Calculated properties

r2SCAN+rVV10 predicts that NbW2ReSe8 in Imm2 has a cell length a of 3.311 Å, a lattice parameter b of 26.28 Å and a cell length c of 5.744 Å.
HSE gives the O_i⁰ defect in ordered Sn0.5Ge0.25Si0.25O2 in Imm2, orthorhombic (supercell of 36 atoms) a maximum host-atom displacement of 0.576 Å.
SOGGA gives ordered Hf0.75Ti0.25As in P3m1, trigonal a theoretical VBM–CBM gap of 0.00 eV.
HSE predicts that the Au_Ni defect in intermetallic Ru2Ni in Cmcm, orthorhombic (1 out of 12) (remark: doubtful: it includes the strain energy of another functional's geometry) has a substitution energy of 1.33 eV.
mBEEF predicts that the (11-20) facet of rubidium mercury bismuth bromide RbHgBiBr6 in P312, trigonal (3.7 Å thick film) (remark: doubtful: it includes the strain energy of another functional's geometry) has a surface energy σ of 0.11 J/m^2.
HSE gives the (010) facet of calcium lanthanum copper telluride CaLaCuTe3 in P21/m, monoclinic (8.6 Å thick film) a mean nearest-neighbour distance of 2.813 Å, a slab thickness d between the centres of the outermost atoms of 8.113 Å and a minimum nearest-neighbour distance of 2.524 Å.
GGA-PBEsol predicts that intermetallic LaScAgGa in F-43m, cubic has an elastic stiffness c44 of 22.50 GPa, a Hill-averaged Poisson ratio of 0.378, a polycrystalline longitudinal sound velocity of 3.798 km s⁻¹, a polycrystalline shear wave velocity of 1.684 km s⁻¹ and an elastic Debye temperature θD of 199.4 K.
r²SCAN predicts that Ti5InBi2 in I4/mcm has a density of states N(E) averaged over approximately EF ± 0.4 eV of 0.915 states/eV per atom.